{"compound": "OH-terminated amorphous HfO2 (6.7 OH nm⁻²)", "system": "reaction [C5H7O2]* + Hf(MeCp)2Me2 → Me* + [C5H7O2]Hf(MeCp)2Me* (Hf(MeCp)2Me2 = dimethylbis(methylcyclopentadienyl)hafnium) at a full inhibitor layer of acetylacetone (enol) (bound by Hacac + OH* → C5H7O2* + H2O; 3.3 per nm²), less one molecule per cell,, 1.19 nm² cell, gas at 10 Pa", "method": "transition-state theory on HSE06-D3(BJ)//r²SCAN+rVV10", "remark": "not checked against measurements; an unconfirmed saddle; one patch of a glass that a learned potential made; with estimated vibrations", "log10 of the rate constant of the reaction from the adsorbed state in s⁻¹ (250 °C)": -8.9}
{"compound": "(101) surface of α-cristobalite SiO2 with 4.9 Si–H bonds per nm²", "system": "reaction Si-H* + Ru(PhEt)(Et-chd) → Si-Ru(Et-chd)(PhEt·H)* (Ru(PhEt)(Et-chd) = (1-ethyl-1,4-cyclohexadiene)(ethylbenzene)ruthenium), 1.63 nm² cell, gas at 10 Pa", "method": "transition-state theory on HSE06-D3(BJ)//r²SCAN+rVV10", "remark": "r2SCAN+rVV10 missed its lab check on sticking probabilities; a lower path may exist; with estimated vibrations", "log10 of the rate constant of the reaction from the adsorbed state in s⁻¹ (250 °C)": -0.8}
{"compound": "W(110) with a (2×1) overlayer of 0.5 ML O in threefold hollow sites", "system": "reaction Hf(NMe2)4 → Hf(NMe2)3* + NMe2* (Hf(NMe2)4 = tetrakis(dimethylamido)hafnium) at a full inhibitor layer of butanethiol (bound by BuSH → C4H9S* + ½ H2; 5.3 per nm²), less one molecule per cell,, 1.70 nm² cell, gas at 10 Pa", "method": "transition-state theory on optB88-vdW//r²SCAN+rVV10", "remark": "not checked against measurements; from a constrained structure, not a true saddle; the reference layer relaxed to a lower form; with estimated vibrations", "log10 of the rate constant of the reaction from the adsorbed state in s⁻¹ (250 °C)": -22.7}
{"compound": "clean copper (111) surface", "system": "reaction [C4H9S]* + TiBr4 → Br* + [C4H9S]TiBr3 at a full inhibitor layer of butanethiol (bound by BuSH → C4H9S* + ½ H2; 6.1 per nm²), 1.48 nm² cell, gas at 10 Pa", "method": "transition-state theory on optB88-vdW//r²SCAN+rVV10", "remark": "not checked against measurements; an inhibitor lifts off the surface, over an unknown barrier; from a constrained structure, not a true saddle; includes a rearrangement of the surface; the top may be a constrained point on the way into the layer; with estimated vibrations", "log10 of the rate constant of the reaction from the adsorbed state in s⁻¹ (400 °C)": -11.1}